ωB97M-V//r²SCAN+rVV10 gives ZrCp2Me2 adsorbed on α-cristobalite SiO2(101) with 4.9 single silanols per nm² (coverage 0.61 × 10¹⁴ cm⁻², molecular state) (remark: the same calculation in r2SCAN+rVV10 missed its lab check) an energy of adsorption, negative when adsorption is favorable of -0.92 eV.
RPBE-D3//r²SCAN+rVV10 predicts that 1,3-dimethylimidazol-2-ylidene adsorbed on amorphous HfO2 with 6.7 OH per nm² (coverage 0.84 × 10¹⁴ cm⁻², molecular state) (remark: not checked against measurements; one small patch, and a learned potential made the glass) has an energy of adsorption, negative when adsorption is favorable of -1.59 eV.
r²SCAN+rVV10 gives AlMe3 adsorbed on hydroxylated α-Al2O3(0001), with 15.3 bridging OH per nm² (coverage 0.73 per nm², intact) (remark: not checked against measurements; counts from the monomer, though the vapour can be largely dimers) an energy of adsorption, negative when adsorption is favorable of -1.71 eV.
r²SCAN+rVV10 predicts that ZrCl<sub>4</sub> adsorbed on Si(111)-(1×1)-H with monolayer H termination of the top Si atoms (coverage 0.87 × 10¹⁴ cm⁻², molecular state) (remark: not checked against measurements) has an energy of adsorption, negative when adsorption is favorable of -0.36 eV.